compound & system & theory & remark & ¹⁷O QCC (C_Q) [MHz] \\
\hline
a-InGaZnO$_{4}$ obtained at a quenching rate of 270 K ps⁻¹ & O atom (bonded to 1 In, 1 Ga and 1 Zn; 2.93 Å from the defect) at interstitial H (charge -1; as H on metal; nearest metals Ga at 1.6 Å, Zn at 3.0 Å, In at 3.0 Å, Zn at 3.1 Å and Ga at 3.2 Å) & LAK on r2SCAN geometries & such values missed their lab check; a learned potential made the glass; usually not the lowest form at this charge; includes a lasting rearrangement of the glass & 4.49 \\